DFT results

When the etch step (*Ge)2(*GeH)SiH + H2O2(g) → (*Ge)(*GeH)SiH(OH) + *Ge(OH) (H2O2 breaking the Si-Ge back bond; Ge in place of three of the site's Si neighbours) on mono-H-terminated Si(100)-(2×1) (one H bonded to each dimer atom) (1.18 nm² surface cell) is calculated with RPBE//r²SCAN+rVV10 (remark: not checked against measurements), the adsorption energy before reaction (negative if bound) is 0.13 eV and the reaction energy (from the separated reactants to the product) is -2.80 eV.